Simulation summary

Calculations on Ta2ScLaO8 in C2 (ε_biax = -3% in the (100) plane, all other strains zero) with r2SCAN meta-GGA yield an elastic strain energy of 28.91 meV/atom and an average in-plane normal stress (+ tensile, − compressive) of -13.31 GPa.
With optB88-vdW, we obtain for Bi2SiO5 in Cmc21 (-3% uniaxial strain along [100], other dimensions held) an elastic strain energy of 5.625 meV/atom and a uniaxial stress (+ tensile, − compressive) of -4.066 GPa.
With BLYP, we obtain for zinc-blende mercury sulfide (uniaxially strained by +1% along [001]) an elastic strain energy of 0.170 meV/atom and a uniaxial stress (+ tensile, − compressive) of 0.220 GPa.
With r2SCAN+D3(BJ)-ATM, we obtain for TiSrSi2O7 in Cmcm (uniaxially strained by +1.5% along [001]) an elastic strain energy of 2.274 meV/atom and a uniaxial stress (+ tensile, − compressive) of 3.935 GPa.
With r2SCAN meta-GGA, we obtain for LuCaNaH6 in P-6 (ε_biax = -1.5% in the (0001) plane, all other strains zero) an elastic strain energy of 1.946 meV/atom and an average in-plane normal stress (+ tensile, − compressive) of -1.994 GPa.
Calculations on B2 VRu in Pm-3m (+4.5% uniaxial strain along [111]) with PET-OMAD-S (machine-learned potential) yield an elastic strain energy of 19.29 meV/atom and a uniaxial stress (+ tensile, − compressive) of 10.23 GPa.
Calculations on rock-salt barium oxide (biaxial ε∥ = +1%, (001) plane) with r2SCAN meta-GGA yield an elastic strain energy of 1.594 meV/atom and an average in-plane normal stress (+ tensile, − compressive) of 1.365 GPa.
With r2SCAN meta-GGA, we obtain for BeO in P42/mnm (+2.4% biaxial strain in the (001) plane, other dimensions held) an elastic strain energy of 11.21 meV/atom and an average in-plane normal stress (+ tensile, − compressive) of 10.61 GPa.
Calculations on rock-salt zinc oxide in Fm-3m (uniaxially strained by +0.5% along [001]) with r2SCAN meta-GGA yield an elastic strain energy of 0.106 meV/atom and a uniaxial stress (+ tensile, − compressive) of 0.694 GPa.
Calculations on Sr5MgS6 in C2/m (-1.2% uniaxial strain along [010]) with DFT (PBEsol) yield an elastic strain energy of 0.884 meV/atom and a uniaxial stress (+ tensile, − compressive) of -0.942 GPa.
Calculations on silver aluminum sulfide in P3m1 ([0001]–[11-20] shear strain: +1.12%) with vdW-DF3-opt2 yield an elastic strain energy of 0.056 meV/atom and a shear stress τ of 0.195 GPa.
With r2SCAN meta-GGA, we obtain for wurtzite cadmium selenide in P6_3mc (ε_biax = +2% in the (10-10) plane, all other strains zero) an elastic strain energy of 7.071 meV/atom and an average in-plane normal stress (+ tensile, − compressive) of 2.126 GPa.
Calculations on YZrIr2Al in I-4m2 (+2.4% uniaxial strain along [001]) with HSE06 hybrid DFT (remark: doubtful) yield an elastic strain energy of 4.996 meV/atom.
With HSE06 hybrid DFT, we obtain for K3ZnF6 in P-1 (+1.5% biaxial strain in the (001) plane) an elastic strain energy of 0.932 meV/atom and an average in-plane normal stress (+ tensile, − compressive) of 0.616 GPa.
With PET-OMat-S (machine-learned potential), we obtain for delta-SnAu in P6_3/mmc (uniaxially strained by +1% along [11-20]) an elastic strain energy of 0.339 meV/atom and a uniaxial stress (+ tensile, − compressive) of 0.441 GPa.
Calculations on In3GaSbAs3 in Amm2 (+3.6% biaxial strain in the (100) plane) with AM05 yield an elastic strain energy of 22.81 meV/atom and an average in-plane normal stress (+ tensile, − compressive) of 3.446 GPa.